The (11$\bar{2}$0) face of trigonal rubidium lithium mercury fluoride (RbLiHgF$_6$) (No. 149) (film thickness 8.1 Å) was studied in HSE06 hybrid DFT, where its electron affinity χ equals 8.22 eV.

Nb4AsP3 (Cm) was studied in HSE06 hybrid DFT (remark: doubtful: the average over energy may be far from the value at the Fermi level itself, and can even change the other way), where its DOS within ~0.4 eV of E$_F$ equals 0.153 states/eV per atom.